DFT results

Task: estimate the HSE06 on r²SCAN+rVV10 geometries result for vacancy-compensated Eu-doped Pca2₁ Hf0.5Zr0.5O2, Eu on 6.25% of cation sites and vacancies on 1.56% of O sites (zero pressure, single Hf15Zr15Eu2O63 SQS realization, uniform (no nucleation or domain walls) switching via Pbcm with through-plane O displacement past the cations) (remark: not checked against measurements).
Answer: energy barrier for polarization reversal 170.3 meV per formula unit